DFT results

Q: What does optB88-vdW give for Cs4CuAgAs2 (C2/m) (remark: doubtful: it includes the strain energy of another functional's geometry)?
A: The mixing energy relative to Cs2AgAs and Cs2CuAs in the Cmcm structure is 1.915 meV/atom.